cubic Cu (space group No. 225), pair of substitutional Al and Ru atoms on the Cu sublattice, 108-site cell, d_pair = 4.41 Å, site-to-site distance 4.37 Å, 2 host neighbors in common by PBEsol on rescaled r2SCAN geometries (remark: the same calculation in r2SCAN missed its lab check on indium's pairs in Cu and Ag) => binding energy (positive if they attract) 0.057 eV